Al2O3 with an amorphous structure, one H2 molecule, bottleneck in one glass cell, ring composition 4 Al + 4 O, center-to-nearest-atom distance 1.73 Å in the unperturbed host, shortest contact r(H···Al) = 1.83 Å
functional: transition-state theory on r²SCAN+rVV10
remark: not checked against measurements; a learned potential made the glass; uncertain by an order of magnitude or more; a real film may be far more permeable
log_10 of the 25 °C dilute-gas permeability through that cell, expressed in mol s⁻¹ m⁻¹ Pa⁻¹: -55.3
log_10 of the 200 °C dilute-gas permeability through that cell, expressed in mol s⁻¹ m⁻¹ Pa⁻¹: -39.8
log_10 of the 400 °C dilute-gas permeability through that cell, expressed in mol s⁻¹ m⁻¹ Pa⁻¹: -32.1

dissociative electron ionisation of an isolated VOBr2 molecule giving neutral VOBr, Br⁺ and 2 outgoing electrons
functional: ωB97M-V//ωB97X-D3(BJ)
remark: not checked against measurements; unsure, as CCSD(T) disagrees
minimum energy thermochemically required for the reaction at 0 K: 14.84 eV

oxygen interstitial defect in a-In-Ga-O, In/Ga = 3/1, site hosting a peroxide anion at net defect charge 0, cation–O distances 2.07 Å (Ga), 2.25 and 2.61 Å (both In) for one atom, 2.05 and 2.19 Å (both In) for the other
functional: HSE06 (relaxed in HSE06)
remark: a learned potential made the glass; not checked against measurements, and a related check on crystals missed; one site in one model
correlation energy U: -0.33 eV

reaction AlCpCl2* → AlCpCl* + Cl* on Al-terminated Al3Ta(110)
functional: rev-vdW-DF2
remark: this method puts whole depositions too far uphill
ΔE_rxn (species adsorbed separately): 0.49 eV

hydroxylated (0001) surface of α-quartz SiO2 with 9.7 geminal silanol groups nm⁻², etch step (*O)2Si(OH)2 + HF(g) + H2O(g) → (*O)SiF(OH)2 + *OH + H2O(g) (HF breaking the Si-O back bond, with H2O as the proton's relay), surface area of 1.44 nm² per cell
functional: rev-vdW-DF2//r²SCAN+rVV10
remark: not checked against measurements
coadsorption energy of the two molecules before reaction (negative = bound): -1.00 eV
ΔE_r from isolated reactants to desorbed products: 0.59 eV
most favorable ΔE_r among the sites examined, with reactants and products both at infinite separation: -0.18 eV
energy change from the separated reactants to the products as adsorbed, desorption not included: 0.00 eV

amorphous 5:1:3 indium-gallium-zinc oxide, O atom (bonded to 2 In, 1 Ga and 1 Zn; 3.69 Å from the defect) at interstitial H (charge +1; as a hydroxyl; nearest metals Zn at 2.4 Å, In at 2.7 Å, Ga at 2.8 Å, In at 2.8 Å and Zn at 3.0 Å)
functional: LAK on r²SCAN geometries
remark: such values missed their lab check; a learned potential made the glass
¹⁷O quadrupolar coupling constant C_Q: -1.17 MHz

gaseous Ge(NMe2), name: (dimethylamido)germanium
functional: ωB97M-V//ωB97X-D3(BJ)
remark: not checked against measurements
vertical ionization energy: 6.47 eV
IE_ad: 6.40 eV
electron affinity at the fixed neutral geometry: 0.06 eV

individual Gd atom on the (111) surface of Ag
functional: GGA-PBEsol
remark: the same calculation in r2SCAN+rVV10 missed its lab check on metal adatoms
E_b of the adatom relative to the free atom (negative = bound): -3.339 eV

GaN [P63mc], I2 stacking fault on (0001), under 2% tensile biaxial strain in the plane, repeated every 51 Å
functional: TASK on r²SCAN geometries
remark: not checked against measurements
calculated bandgap narrowing: 0.081 eV
valence band maximum relative to that of the perfect crystal: 0.019 eV
conduction band offset relative to the perfect crystal (positive upward): -0.062 eV

intermediate of the gas-phase reaction Si(CH3)3(N(CH3)2) + Si(NH2)4 → Si(CH3)3(NH2) + Si(NH2)3(N(CH3)2), singlet, with both the old and the new bonds; second reactant: a molecular model of an amino group; surface modeled: silicon nitride
functional: ωB97X-D3(BJ)
entropy relative to the separated reactants at 298 K and 1 bar: -215.5 J/(mol K)
Hirshfeld charge of the first reactant fragment: 0.07 e

a-Ta2O5 (4.7 OH/nm²), reaction [C6H5N]H* + Ru(EtCp)2 → [C6H5N]Ru(EtCp)* + EtCpH (Ru(EtCp)2 = bis(ethylcyclopentadienyl)ruthenium) at a full inhibitor layer of aniline (bound by aniline + OH* → C6H6N* + H2O; 3.9 per nm²), A = 1.27 nm² per cell
functional: r²SCAN+rVV10
remark: not checked against measurements; a higher saddle may lie on the way; a spectator ligand has slipped on or left its metal; an unconfirmed saddle; one patch of a glass that a learned potential made; the slab has a lower form
E_TS − E(separated reactants): 3.09 eV
transition-state energy relative to the adsorbed state: 3.80 eV

the gas-phase dissociative ionization e⁻ + GeCl(NH2)2 → GeCl(NH2) + NH2⁺ + 2 e⁻
functional: B2GP-PLYP-D3(BJ)//ωB97X-D3(BJ)
remark: not checked against measurements
minimum energy thermochemically required for the reaction at 0 K: 12.51 eV

an adatom of Ru on free-standing monolayer 2H-MoS2
functional: HSE
most positive stable charge state: 1 e
lowest stable charge state: -1 e

PF3(ads) → PF2(ads) + F(ads) on hexagonal MoSi2(10-11) (Si termination)
functional: optB88-vdW//rev-vdW-DF2
remark: the same calculation in rev-vdW-DF2 missed its lab check
E_TS − E_IS, with the adsorbed reactant as initial state: 0.42 eV
TS energy vs. gas-phase reactant: -0.62 eV

gas-phase oxidative-addition pathway from Co(CO)3 + HI to CoHI(CO)3
functional: ωB97X-D3(BJ)
remark: the path may end in a higher isomer of the product
Hirshfeld charge of the cobalt atom in the product: -0.01 e

gaseous MnCl(CO)4, name: tetracarbonylchloromanganese
functional: B2GP-PLYP-D3(BJ)//ωB97X-D3(BJ)
remark: not checked against measurements; the double hybrid and the other functionals disagree
vertical ionization energy: 9.79 eV

one Hf atom on free-standing graphene with a six-atom hole (one ring) whose 6 rim atoms each carry one H, at the transition state for passing through
functional: r²SCAN+rVV10
distance of the atom from the monolayer mid-plane: 0.40 Å
q_Bader(Hf): 1.45 e
site-projected moment of Hf (Hirshfeld scheme): 1.20 μ_B
total magnetic moment: 2 μ_B
closest Hf–H distance: 2.07 Å
closest Hf–C distance: 2.20 Å

H2PO4⁻-assisted hydrolysis of the Si–N bond in Si(NHSiH3)2(NH2)-NH2 (a silicon nitride cluster model) in aqueous solution, associative attack at 1 molar etchant, with 3 more water molecules included explicitly
functional: LC-ωPBE-D3(BJ)/SMD//B3LYP-D4
remark: this method missed its lab check
relative free energy ΔG of the adduct INT3 at 25 °C with the separated reactants as reference: -9.5 kJ/mol
free energy of the adduct INT4 relative to the isolated reactants at 25 °C: -26.8 kJ/mol
Gibbs energy change from the separated reactants to the fifth transition state (Si–O bond rupture) at 25 °C: 21.4 kJ/mol
G_rel of the 5th intermediate (adduct, T = 25 °C, referenced to separated reactants): -22.2 kJ/mol
G_rel of the 6th TS (Si–N bond scission, T = 25 °C, zero at separated reactants): 0.0 kJ/mol
Gibbs free energy change from the separated reactants to the product complex at 25 °C: -60.0 kJ/mol

the gas-phase dissociative ionization e⁻ + GeMeBr → GeBr⁺ + CH3 + 2 e⁻
functional: CCSD(T)//ωB97X-D3(BJ)
remark: not checked against measurements
minimum energy thermochemically required for the reaction at 0 K: 9.98 eV

Ru(dmpd)2 adsorbed on Ru(0001) precovered with 7.5 NH per nm², 1.59 nm² cell, dmpd: 2,4-dimethylpentadienyl
functional: RPBE//rev-vdW-DF2
remark: the same calculation in rev-vdW-DF2 missed its lab check on clean surfaces
adsorption energy E_ads (negative = bound): 1.38 eV

InGaZnO4 [P2/m], N on O's site next to Zn on Ga's site, Ga and Zn ordered in rows, charge +3, spin 1/2, on the O site with 1 Ga and 3 In at a mean 2.15 Å, about C1 symmetry, nucleus: Ga with 5 O at 1.85 to 2.23 Å, 3.52 Å from the atom with the most spin
functional: r²SCAN on HSE06 geometries
remark: the isotropic part lacks core polarization; in a test radical the isotropic part was over 25% off the all-electron value
isotropic hyperfine parameter a(⁶⁹Ga): 0.85 MHz
axial hyperfine coupling constant b of ⁶⁹Ga (with A∥ = a + 2b): 0.41 MHz

the reaction CHNH2* → CHNH* + H* on Hf/N-terminated HfN(100)
functional: r²SCAN+rVV10//rev-vdW-DF2
remark: not checked against measurements; the program warned about an electronic state
ΔE_rxn (species adsorbed separately): -1.10 eV

AlN [P63mc], slip by 1/3[1-100] on (0001), in the glide set, under 3% tensile strain along the plane's normal, counting the work against that constant stress
functional: r²SCAN
modulus of the Burgers vector for this slip: 1.794 Å

HfSiO4 [I41/amd], interstitial K
functional: HSE
K–O nearest-neighbour bond length for charge +1: 2.22 Å